r2SCAN run on Ba2Si3O8 (space group P21/c), (100) surface, ending in O over Ba finished: surface energy = 0.79 J/m2
r2SCAN run on gallium nitride (space group P63mc), diffusion of the Al_Ga-Vac_Ga complex, wurtzite, q=-3 finished: migration barrier (within the (0 0 1) plane) = 2.23 eV, top of the highest hop in which the guest moves = 2.23 eV, upper bound on the migration barrier (in all three dimensions) = 2.75 eV
r²SCAN with HSE06 band edges run on LaHPo (space group P-6m2), substitutional Sr impurity at the La site (Sr_La), Δμ at the growth limit of lowest defect ΔHf (remark: further charges may be stable) finished: formation energy with Fermi level at valence band top (charge +1) = 0.99 eV, formation energy with Fermi level at valence band top (charge -1) = 2.69 eV
r²SCAN+U run on GdTi0.75Al0.25O3 (space group Pnma), randomly substituted solid solution finished: volume = 11.5 Å³/atom
r2SCAN run on monoclinic hafnia, C–Sr defect pair (C_O–Sr_Hf) (remark: the host may rearrange around C_O–Sr_Hf(+1)) finished: transition level above valence band (+2/+1) = 2.46 eV, transition level above valence band (+1/-1) = 2.47 eV
r2SCAN run on (111) cubic rubidium hexafluorotitanate surface, Rb-terminated, with 3 F beneath finished: tensile surface stress averaged over directions = 0.2 N/m
r2SCAN run on sudburyite (palladium antimonide), (0001) facet, Pd-terminated, with Sb beneath finished: work function = 4.56 eV
r²SCAN+rVV10 run on TiIrSe4 (space group C2/m) finished: formation energy = -0.77 eV/atom